Simulation summary

At the LAK on r2SCAN geometries level, an O atom (bonded to 4 Zn; 3.42 Å from the defect) at an O vacancy (charge 0; the missing O was bonded to 1 In, 1 Ga and 2 Zn; nearest metals Ga at 1.5 Å, Zn at 1.8 Å, In at 2.3 Å, Zn at 2.6 Å and Ga at 3.4 Å) in amorphous InGaZnO4 (cooled at 270 K/ps) (remark: such values missed their lab check; a learned potential made the glass; the structure isn't a minimum in HSE06; includes a lasting rearrangement of the glass) shows a quadrupole coupling C_Q of ¹⁷O of -1.81 MHz.